DFT results

Q: What does r²SCAN+rVV10 give for CdIn2Cl4 (space group Pbam)?
A: The m*_DOS (electrons) is 0.86 m₀, the conduction band effective density of states N_c at room temperature is 2e+19 cm⁻³, the splitting between the lowest and second-lowest conduction bands is 0.04 eV, the hole mass is 0.42 m₀, the hole DOS mass m_dh is 0.42 m₀ and the N_V (300 K) is 6.8e+18 cm⁻³.